{"compound": "CuTi4C2Sb", "space_group": "P-6m2, hexagonal", "method": "PBEsol", "average DOS within approximately ±0.2 eV of the Fermi level [states/eV per atom]": 0.705}
{"compound": "Rb4TeSeS4", "space_group": "Cm", "method": "r2SCAN", "conduction-band effective mass [m₀]": 0.59}
{"compound": "BaGeP2", "space_group": "I-42d, tetragonal", "method": "SevenNet-0 (machine-learned potential)", "ΔHf [eV/atom]": -0.62}
{"compound": "Al2NP", "space_group": "Pmc21, orthorhombic", "system": "ε_[010] = -4.5%, uniaxial", "method": "r2SCAN", "largest N–ligand distance in the first coordination shell [Å]": 1.972, "mean ε_trans [%]": 1.220}
{"compound": "sodium lithium rhodium hydride Na2LiRhH6", "space_group": "P-3m1, trigonal", "system": "(0001)-plane biaxial strain: +1.6%, cell clamped out of plane", "method": "AM05", "lowest zone-center optical phonon frequency (negative if imaginary) [cm⁻¹]": 109.1}
{"compound": "calcium nickel oxide CaNi4O8", "space_group": "R-3m, rhombohedral", "system": "-1.5% uniaxial deformation along [0001], cell otherwise fixed", "method": "r2SCAN", "remark": "without LO-TO splitting", "highest phonon wavenumber at q = 0 (without LO–TO splitting) [cm⁻¹]": 643}
{"compound": "Au-Zn compound Au3Zn", "space_group": "Pm-3m, cubic", "method": "PBEsol", "remark": "doubtful", "average electron speed at the Fermi level [10⁵ m/s]": 10.20}
{"compound": "Al4InAs2Sb3", "space_group": "Cm, monoclinic", "system": "ε_[010] = +2%, uniaxial", "method": "LMBJ", "calculated bandgap energy [eV]": 1.37}